DFT results

Calculations on MgCo2Sn (P4/mmm) with PBEsol yield a formation energy of -0.05 eV/atom. Calculations on SrCa2Te3 (C2/m) (C2/m order) with r2SCAN yield a formation energy of -1.95 eV/atom. With PET-OMat-S (machine-learned potential), we obtain for Sb3AsS6 (P2_1/m, #11) (remark: doubtful: it includes the strain energy of another functional's geometry) a formation energy of -0.17 eV/atom. Calculations on VMoN2 (P-6m2, #187) with r2SCAN yield a formation energy of -0.90 eV/atom.